Co<sub>2</sub>CsAs<sub>2</sub> (I4/mmm), compare: mixture by RPBE against the same mixture → RPBE reaction energy for formation from the competing phases -64 meV atom⁻¹
Pr5Pt3Au (P63/mcm), compare: mixture by RPBE against the same mixture → RPBE reaction energy for formation from the competing phases 128 meV atom⁻¹
Pd<sub>4</sub>BaGe<sub>4</sub> (I422), compare: mixture by RPBE against the same mixture → RPBE reaction energy for formation from the competing phases 30 meV atom⁻¹
RhTaP (Pnma), compare: mixture by RPBE against the same mixture → RPBE reaction energy for formation from the competing phases 29 meV atom⁻¹
AlPt<sub>3</sub>Sc<sub>3</sub>Si<sub>2</sub> (P-62m), compare: mixture by RPBE against the same mixture → RPBE reaction energy for formation from the competing phases 19 meV atom⁻¹
WVNaO<sub>6</sub> (P3), compare: mixture by RPBE against the same mixture → RPBE reaction energy for formation from the competing phases 67 meV atom⁻¹
SrUTi2O6 (Pmn21), compare: mixture by RPBE against the same mixture → RPBE reaction energy for formation from the competing phases 70 meV atom⁻¹
GaDy<sub>3</sub>Ba<sub>6</sub>O<sub>12</sub> (P2/c), compare: mixture by RPBE against the same mixture → RPBE reaction energy for formation from the competing phases 47 meV atom⁻¹
Ir<sub>2</sub>Si (Pnma), compare: mixture by RPBE against the same mixture → RPBE reaction energy for formation from the competing phases 54 meV atom⁻¹
IrTeBr (P6<sub>3</sub>mc), compare: mixture by RPBE against the same mixture → RPBE reaction energy for formation from the competing phases 5 meV atom⁻¹
Si<sub>7</sub>B<sub>6</sub>O<sub>23</sub> (Ima2), compare: mixture by RPBE against the same mixture → RPBE reaction energy for formation from the competing phases -1 meV atom⁻¹
RhCaLiCl<sub>6</sub> (P-31c), compare: mixture by RPBE against the same mixture → RPBE reaction energy for formation from the competing phases 59 meV atom⁻¹
Cr2P2O7 (C2/m), compare: mixture by RPBE against the same mixture → RPBE reaction energy for formation from the competing phases 51 meV atom⁻¹
Ni<sub>2</sub>NaGeO<sub>6</sub> (C2/m), compare: mixture by RPBE against the same mixture → RPBE reaction energy for formation from the competing phases -34 meV atom⁻¹
BaK<sub>2</sub>SiO<sub>4</sub> (I4/mcm), compare: mixture by RPBE against the same mixture → RPBE reaction energy for formation from the competing phases 60 meV atom⁻¹
Cd<sub>3</sub>Li<sub>8</sub>K<sub>8</sub>S<sub>11</sub> (I-4m2), compare: mixture by RPBE against the same mixture → RPBE reaction energy for formation from the competing phases 40 meV atom⁻¹
Bi<sub>4</sub>Pd<sub>3</sub>Sm<sub>3</sub> (I-43d), compare: mixture by RPBE against the same mixture → RPBE reaction energy for formation from the competing phases 84 meV atom⁻¹
Ba<sub>3</sub>Li<sub>2</sub>NaF<sub>9</sub> (P6<sub>3</sub>/mmc), compare: mixture by RPBE against the same mixture → RPBE reaction energy for formation from the competing phases 57 meV atom⁻¹
Be4ReN5 (Cc), compare: mixture by RPBE against the same mixture → RPBE reaction energy for formation from the competing phases 106 meV atom⁻¹
Ta<sub>2</sub>ZrB<sub>6</sub> (P6<sub>3</sub>/mmc), compare: mixture by RPBE against the same mixture → RPBE reaction energy for formation from the competing phases 28 meV atom⁻¹
NaLi(N3)2 (C2/m), compare: mixture by RPBE against the same mixture → RPBE reaction energy for formation from the competing phases 51 meV atom⁻¹
MnPO<sub>3</sub>F (P6<sub>3</sub>mc), compare: mixture by RPBE against the same mixture → RPBE reaction energy for formation from the competing phases 33 meV atom⁻¹
ordered MoTe<sub>1.5</sub>Se<sub>0.5</sub> (R3m), compare: mixture by RPBE against the same mixture → RPBE reaction energy for formation from the competing phases 6 meV atom⁻¹
CuFe3O6 (R3), compare: mixture by RPBE against the same mixture → RPBE reaction energy for formation from the competing phases 21 meV atom⁻¹
TaYN<sub>2</sub> (P6<sub>3</sub>/mmc), compare: mixture by RPBE against the same mixture → RPBE reaction energy for formation from the competing phases 20 meV atom⁻¹
Cu2O (Pn-3m), compare: mixture by RPBE against the same mixture → RPBE reaction energy for formation from the competing phases -32 meV atom⁻¹
Be6B2O9 (P21), compare: mixture by RPBE against the same mixture → RPBE reaction energy for formation from the competing phases 59 meV atom⁻¹
AuAsTe (P2<sub>1</sub>2<sub>1</sub>2<sub>1</sub>), compare: mixture by RPBE against the same mixture → RPBE reaction energy for formation from the competing phases 53 meV atom⁻¹
ordered In<sub>0.5</sub>Al<sub>0.5</sub>N (I-42d), compare: mixture by RPBE against the same mixture → RPBE reaction energy for formation from the competing phases 40 meV atom⁻¹